- Pca2_1 Hf₀.₅Zr₀.₅O₂ (100) slab in vacuum (2 cation layers), polar axis c, Hf and Zr in alternate planes, bare, faces named by its polarization as cut: PBEsol on r2SCAN+rVV10 geometries (remark: not checked against measurements) relative energy of the parent bulk polymorph, referenced to bulk monoclinic P21/c 55.2 meV per cation
- isolated slab with 5 metal-atom layers built from bulk P42/nmc HfO₂ in the (001) orientation, indexed on a 3.6 × 3.6 × 5.2 Å cell, bare: HSE06 on r2SCAN+rVV10 geometries (remark: not checked against measurements) relative energy of the parent bulk polymorph, referenced to bulk monoclinic P21/c 154.7 meV per cation
- isolated slab with 4 metal-atom layers built from bulk P42/nmc ZrO₂ in the (001) orientation, indexed on a 3.6 × 3.6 × 5.2 Å cell, with 2 H2O taken up on each face per 26 Å² cell: HSE06 on r2SCAN+rVV10 geometries (remark: not checked against measurements) relative energy of the parent bulk polymorph, referenced to bulk monoclinic P21/c 95.3 meV per cation